Benchmark for AuCu3-type PuAl3

Density: calculated: DFT (PBEsol) 7.245 g/cm³; DFT (r2SCAN) 7 g/cm³ | lab: 6.862 g/cm³ (cubic, form stable above 1483 K, X-ray density)
Lattice constant a: calculated: DFT (PBEsol) 4.207 Å | lab: 4.262 Å (Cu3Au type)